Computed values

According to GGA-PBEsol, the CoIr2Sc3(010) surface (Cmmm, orthorhombic) (13.4 Å film) has a net spin moment of 0.00 μ_B/atom.

According to SCAN+rVV10, Pt5Fe (C2/m, monoclinic) has a net spin moment of 0.81 μ_B/atom.

According to HSE, Ni5Ir (Amm2, orthorhombic) has a net spin moment of 0.90 μ_B/atom.

At the GGA-PBEsol level, Zn4MnZr (F-43m, cubic) shows a net spin moment of 0.17 μ_B/atom.

At the HSE level, the PtCoSr2O6(100) surface (I4/m, tetragonal) (10.5 Å film) shows a net spin moment of 0.30 μ_B/atom.

According to r²SCAN, the Ni6PdFe3(001) surface (P21/m, monoclinic) (8.2 Å film) has a net spin moment of 1.42 μ_B/atom.

At the optB86b-vdW level, UCu2Ge2 (I4/mmm) shows a net spin moment of 0.50 μ_B/atom. Experiment gives it a saturation moment per atom of 0.176 μB.

According to TASK, NaLiMnI4 (I-4) has a net spin moment of 0.71 μ_B/atom.

According to HSE, the NiPdCo2(11-20) surface (P-6m2, hexagonal) (3.8 Å film) has a net spin moment of 1.40 μ_B/atom.

At the GGA-PBEsol level, the (11-20) surface of InCrO2 (R-3m) (4.5 Å film) shows a net spin moment of 0.70 μ_B/atom.

According to HSE, Ta2CrSe6 (C2/m) has a net spin moment of 0.29 μ_B/atom.

According to HISS, the TiV2O5(001) surface (Cmcm, orthorhombic) (9.7 Å film) has a net spin moment of 0.50 μ_B/atom.

According to HSE, the AmRbO2F2(11-20) surface (R-3m, rhombohedral) (4.2 Å film) has a net spin moment of 0.67 μ_B/atom.

According to TM, SrNi2F6 (C2/m) has a net spin moment of 0.44 μ_B/atom.

At the r²SCAN level, the Pd6MnV2(001) surface (C2/m, monoclinic) (7.7 Å film) shows a net spin moment of 0.96 μ_B/atom.

According to GGA-PBEsol, AlCo8Nb3 (Pmmm, orthorhombic) has a net spin moment of 0.03 μ_B/atom.